Computed values

amorphous In-Ga-Zn oxide (In:Ga:Zn = 1:1:4), O atom (bonded to 1 In and 3 Zn; 3.05 Å from the defect) at an O vacancy holding one H (charge -1; as H on metal; the missing O was bonded to 4 Zn; nearest metals Zn at 1.9 Å, Zn at 2.1 Å, Zn at 2.1 Å, Zn at 2.8 Å and Zn at 3.0 Å) by LAK on r2SCAN geometries (remark: such values missed their lab check; a learned potential made the glass; it may ionize in a larger cell; metals trap two of the electrons, and in HSE06 such forms are almost never as stable as charge +1; the sign means little, as η is near 1) -> oxygen-17 quadrupolar coupling C_Q -3.55 MHz
CH3* + O* -> CH2* + OH* on Ir (211) by harmonic transition-state theory on RPBE//rev-vdW-DF2 -> log10 of the site-normalized forward rate constant in s⁻¹ at unit coverages, 200 °C -1.6, log10 of the site-normalized forward rate constant in s⁻¹ at unit coverages, 300 °C 1.0, log10 of the site-normalized forward rate constant in s⁻¹ at unit coverages, 400 °C 2.9, log10 of the backward rate constant in site⁻¹ s⁻¹ at 300 °C and unit coverages 0.1
bare W(110), reaction Mo(C6H6)2 → C12H11Mo* + H* (by C-H scission) at a full inhibitor layer of acetic acid (bound by AcOH → C2H3O2* + ½ H2; 7.4 per nm²), less one molecule per cell,, 1.48 nm² cell, gas at 10 Pa by transition-state theory on r2SCAN+rVV10 (remark: not checked against measurements; a higher saddle may lie on the way; a lower path may exist; a spectator ligand has slipped on or left its metal; with estimated vibrations) -> log₁₀ of the Arrhenius prefactor for the surface reaction starting from the adsorbed state, in s⁻¹, at 250 °C 11.9, log10[k(250 °C)/s⁻¹] for the adsorbed precursor state reacting -27.0
amorphous InGaZnO4 generated with a cooling rate of 3 K/ps, O atom (bonded to 1 In and 3 Zn; 2.96 Å from the defect) at an O vacancy (charge 0; the missing O was bonded to 3 In; nearest metals In at 1.9 Å, In at 2.0 Å, In at 2.1 Å, Zn at 2.9 Å and Ga at 3.4 Å) by r²SCAN (remark: not checked against measurements; a learned potential made the glass; with the core hole its sign may differ) -> initial-state ΔBE(O 1s) vs. the O mean in the defect-free film 0.10 eV, O 1s binding energy shift without final-state effects, relative to the same atom in the absence of the defect 0.43 eV
free pair of neutral lithium and sodium atoms, lowest electronic state found, spin-unrestricted by scalar-relativistic r2SCAN -> ⟨S²⟩ value at R = 0.6 Å 0.00, ⟨S²⟩ value at R = 0.7 Å 0.00, ⟨S²⟩ value at R = 0.8 Å 0.00, ⟨S²⟩ value at R = 0.9 Å 0.00, ⟨S²⟩ value at R = 1 Å 0.00, ⟨S²⟩ value at R = 1.1 Å 0.00
monoclinic hafnium dioxide (P21/c), Ti_Hf center, net spin 1 μB at charge +1 and 0 μB at charge 0 by HSE06 (remark: from an extrapolated curve; such values missed their lab check) -> Franck–Condon relaxation energy in charge state +1 after a vertical transition from charge state 0 1.07 eV, Huang–Rhys factor in charge state +1, starting from the geometry of charge state 0 30
a free-standing (001) film of 6 cation layers cut from monoclinic (P21/c) Hf0.5Zr0.5O2, Hf and Zr in alternate planes, with 4 H2O taken up on each face per 27 Å² cell by HSE06 on r2SCAN+rVV10 geometries (remark: not checked against measurements; some molecules are loosely bound and turn easily; sensitive to the arrangement of H; the k-mesh can miss a band edge) -> surface ionization potential on the side where the vacuum level lies higher 7.58 eV, ionisation energy I measured to the lower of the slab's two vacuum levels 6.12 eV, electron affinity (EA) at the higher-vacuum-level face 2.28 eV, electron affinity Eea of the termination with the lower vacuum energy 0.83 eV, calculated VBM–CBM gap (counting any surface states) 5.29 eV
the gas-phase dissociation Ru(allyl)I(CO) → RuI(CO) + allyl by PBE0-D3(BJ)//ωB97X-D3(BJ) (remark: not checked against measurements; a ground state's spin is unsure) -> BDE at 0 K 3.22 eV
CH3NCH* on the Si-terminated RhSi(011) surface (MnP structure type, axes b < a < c) by rev-vdW-DF2 -> shortest C-Rh distance (adsorbate C, surface Rh) 2.01 Å, shortest N-Si distance (adsorbate N, surface Si) 1.85 Å, intra-adsorbate C–H bond length 1.10 Å, d_max(C-N) within the adsorbate 1.46 Å
gas-phase abstraction MoH2Cp2 + H → MoHCp2 + H2 by ωB97X-D3(BJ) -> length of the reacting Mo–H bond in the first reactant 1.67 Å, MBO of the reacting Mo–H bond in reactant 1 0.84, first reactant's Hirshfeld charge on molybdenum 0.35 e
clean RuAl(110) surface, C atom (bonded to 3 H and C; one of 4 alike) of intact adsorbed SiH3(NiPr2), coverage 1.00 per nm² by r2SCAN ΔSCF on r2SCAN+rVV10 geometries (remark: not checked against measurements; at best metastable, as a reacted form is lower; the hole is probably overscreened in this small cell) -> C 1s core-level shift relative to C bonded to 3 H and one C in gas-phase SiH3(NiPr2) after adding the work function of the adsorbate-free surface -0.61 eV, final-state part of ΔBE(C 1s) vs. C bonded to 3 H and C in SiH3(NiPr2)(g) (work function Φ of the adsorbate-free surface added) -1.63 eV
an isolated pair of neutral Si and Tc atoms, lowest electronic state found, spin-unrestricted by scalar-relativistic r2SCAN -> number of unpaired electrons (nα − nβ) at r = 1.1 Å 1, number of unpaired electrons (nα − nβ) at r = 1.2 Å 1, number of unpaired electrons (nα − nβ) at r = 1.3 Å 1, number of unpaired electrons (nα − nβ) at r = 1.4 Å 1, number of unpaired electrons (nα − nβ) at r = 1.5 Å 3, number of unpaired electrons (nα − nβ) at r = 1.6 Å 3
a-In–Ga–Zn–O with cation ratio In:Ga:Zn = 3:1:1, H atom (neighbours Zn at 1.70 Å (which has 4 O), Zn at 2.04 Å (4 O); nearest O at 2.28 and 2.31 Å) with the most spin in its sphere at interstitial H (charge 0; as H on metal; nearest metals Zn at 1.7 Å, Zn at 2.0 Å, In at 2.9 Å, In at 3.0 Å and In at 3.2 Å) by r²SCAN (remark: a learned potential made the glass; the structure isn't a minimum in HSE06; this form is never the stable one in HSE06) -> isotropic part of the ¹H hyperfine tensor 931 MHz, ¹H hyperfine coupling tensor principal component (smallest in magnitude) 926 MHz, A_mid(¹H) (hyperfine principal value of intermediate magnitude) 931 MHz, largest-magnitude eigenvalue of the ¹H hyperfine matrix 935 MHz
a-Si3N4 with 4.3 NH2/nm² and 4.3 NH/nm², MoO2Cl2 adsorbed on a full inhibitor layer of methanesulfonic acid (bound by MeSO3H + NH2* → CH3SO3* + NH3; 3.4 per nm²), 1.16 nm² cell by transition-state theory on rev-vdW-DF2//r2SCAN+rVV10 (remark: not checked against measurements; one patch of a glass that a learned potential made; the slab has a lower form; with estimated vibrations) -> log10 k_des (k_des in s⁻¹) for desorption of the intact molecule at 250 °C 12.1
H interstitial in amorphous In-Ga-Zn-O (In:Ga:Zn = 2:1:1), mean over O sites bonded to 1 In + 1 Ga + 1 Zn by r²SCAN (remark: a learned potential made the glass; not checked against measurements) -> energy referenced to the average over O sites, charge +1 -0.18 eV
Y-doped antipolar orthorhombic Pbca Hf0.5Zr0.5O2 with 6.25% Y on the cation sites and 1.56% charge-compensating O vacancies on the O sites, clamped to the polar phase's (111) plane at -1% biaxial strain, in its own lowest orientation, one quasi-random Hf15Zr15Y2O63 cell by LDA (remark: not checked against measurements) -> pseudocubic short-axis length 4.969 Å, middle pseudocubic lattice parameter 5.028 Å, length of the longest pseudocubic cell edge 5.183 Å
Pb:Hf0.5Zr0.5O2 in the non-polar Pbcn phase, with Pb on 3.12% of cation sites and compensating V_O on 1.56% of O sites, stress-free, one quasi-random Zr16Hf15PbO63 cell by r²SCAN (remark: not checked against measurements) -> pseudocubic short-axis length 4.958 Å, middle pseudocubic lattice parameter 5.235 Å, length of the longest pseudocubic cell edge 5.726 Å
pristine Si0.5Ge0.5(100) with tilted dimers in a p(2×2) arrangement, reaction B2H6 → B2H5* + H*, 1.22 nm² cell by optB88-vdW//r2SCAN+rVV10 (remark: not checked against measurements; one random arrangement of the alloy; other bonds change too) -> energy change of reaction from isolated reactants to adsorbed products -1.13 eV
organosilicate glass (SiCOH) with one methyl group to each Si (modelled as Si22C22O33H66), reaction Si-CH3 + NH3 → Si-NH2 + CH4 of one molecule with one Si-CH3 bond, at one 1.84 Å bond picked for a low product, with the attacked Si bonded to 3 O and 1 C, and the leaving C to 3 H and 1 Si at angles of 110°, 112° and 112° to the bond by r2SCAN+rVV10 (remark: this method missed its lab check on reaction energies; the glass is a bond-switching model) -> ΔE_rxn (vs. free molecule + empty glass, by-product removed to the gas phase, negative = favourable) -0.80 eV
bare TiN(100) against amorphous SiO2 terminated by 4.1 OH per nm², initial uptake of HfCl4 after the inhibitor butylphosphonic acid (100 Pa; a full layer wherever it stays), precursor at 10 Pa by transition-state theory on rev-vdW-DF2//r2SCAN+rVV10 (no better than guessing on published processes) (remark: this method missed its lab check on sticking probabilities; first steps on ideal surfaces, not a film's selectivity; one patch of a glass that a learned potential made; the slab has a lower form; this approach missed its lab check on selectivity; uptake on SiO2 may be too high; uptake on TiN(100) may be too low) -> log10 of the uptake rate ratio, TiN(100) versus SiO2, 150 °C -63.6, log10 of the uptake rate ratio, TiN(100) versus SiO2, 250 °C -52.4, log10 of the uptake rate ratio, TiN(100) versus SiO2, 350 °C -44.7
Mo(N(CH3)2)4 adsorbed on Mo(110) precovered with 4.6 O per nm², 1.75 nm² cell by RPBE//rev-vdW-DF2 (remark: the same calculation in rev-vdW-DF2 missed its lab check on clean surfaces; an adsorbed state may be short-lived) -> shift in adsorption energy vs. the clean surface (positive if weaker) 0.40 eV
h-boron nitride (P63/mmc), Cr_B center by HSE06 (remark: this method missed its lab check on levels) -> 0–0 transition energy for electron capture starting from charge state +1 3.63 eV, Franck-Condon shift dFC for capture of an electron by a center of charge +1 0.66 eV, average vibrational quantum for electron capture by a centre of charge +1 114 meV, Huang–Rhys factor S (lower bound, electron capture, q = +1) 5.8, classical electron capture barrier for charge state +1 3.33 eV, PL peak position for radiative electron capture by the +1 charge state 2.97 eV
gas-phase dissociative ionization e⁻ + TeCl(OEt) → TeCl⁺ + OEt + 2 e⁻ by r2SCAN-D4//ωB97X-D3(BJ) (remark: not checked against measurements; a structure keeps a stray imaginary mode) -> thermochemical threshold at 0 K 10.84 eV
tungsten monocarbide (P-6m2), vacancy-assisted Cu migration, on W's site, paired with a vacancy of W by RPBE on r2SCAN geometries (remark: not checked against measurements; activation energies built on it missed their lab check) -> in-plane migration barrier, (001) plane 3.20 eV, Em (3D), upper bound 4.12 eV, maximum saddle-point energy of the dopant-moving jumps, with the lowest dopant–vacancy pair as zero 1.60 eV